First-principles data

With r2SCAN molecular dynamics, we obtain for the recoil ejection of ZrBr3 from the surface of originally bare monoclinic ZrO2(-111) on which O has been replaced by 2 Br at 6.8 per nm² (outward momentum normal to the surface imparted to the entire ZrBr3 moiety, attached via 3 Zr–Br bonds with its Zr lying 2.12 Å beneath the topmost atom, 1.33 nm² simulation cell, 0 K) (remark: not checked against measurements; may be off, as the trajectory didn't conserve energy well) an estimated residual outward kinetic energy of ZrBr4 after escape, for a recoil energy of 2.348 eV of 0.11 eV.